Calculated properties

reaction MoCl5(gas) + 5/6 (CH3)2NNH2(gas) ⟶ Mo(solid) + 5/3 HCN(gas) + 5 HCl(gas) / ωB97M(2) with measured sublimation enthalpies (remark: the same calculation in ωB97M-V missed its lab check) / enthalpy change of the reaction at 298 K: 1.02 eV
the reaction Ru(PF3)5(g) + 15/2 H2(g) + 5 NH3(g) → Ru(s) + 5/2 N2(g) + 5 PH3(g) + 15 HF(g) / ωB97M(2) with measured sublimation enthalpies (remark: the same calculation in ωB97M-V missed its lab check) / enthalpy change of the reaction at 298 K: 12.45 eV